Simulation summary

1. ordered Hg₀.₂Cd₀.₈Te [R3m]: HSE06 with spin-orbit coupling band gap by HSE06 with spin-orbit coupling 0.72 eV, inversion energy by HSE06 (negative if inverted) 0.72 eV
2. rock salt HfN(100): r²SCAN+rVV10 surface energy 2.0 J/m2
3. CoBe3 [I4/mmm]: DFT (r2SCAN) energy of the cheapest swap of two unlike atoms 1.84 eV
4. Hf₃TiN [C2/m], dilute Hg solute: DFT (r2SCAN) heat of solution of Hg 0.91 eV, heat of solution of Hg at saturation 1.36 eV, change of volume by one atom of Hg -1.6 Å³
5. Bi2WO6 [Aea2], (131) surface: DFT (r2SCAN) (remark: may be polar) surface energy 1.1 J/m2
6. Si₂ON₂ [Cmc2₁]: hybrid DFT (HSE06) least vertical distance from the electrons' band to the next, near its edge, in HSE06, up to 5 eV 1.22 eV
7. Sc₈ZrN₆ [C2/m]: DFT (r2SCAN) shear modulus 105 GPa, Young's modulus 255 GPa
8. Cu₃AsSe₂S₂ [C2], neutral copper-site vacancy: DFT (r2SCAN) change of the net moment by a vacancy 0.00 μB
9. fergusonite LaNbO4 [C2/c], (010) surface: DFT (r2SCAN) semilocal electron affinity 2.86 eV, semilocal ionisation energy 7.15 eV
10. Mg₁₈Hg₁₇ZnS₃₆ [C2]: r²SCANh volume 24 Å³/atom
11. Bi5CoFe4O15 [P1]: DFT (r2SCAN) net moment 0.0 μB/atom
12. Fe5Al2Ge [I4/mmm]: DFT (r2SCAN) energy of formation -0.1 eV/atom